First-principles data

r2SCAN with semicore states predicts that an O atom (bonded to 1 In and 3 Zn at 1.96 to 2.09 Å) in InGaZnO4 in the amorphous phase (undefected host, quenched structure no. 5) (remark: such values missed their lab check; a learned potential made the glass) has a quadrupole coupling C_Q of ¹⁷O of -2.41 MHz.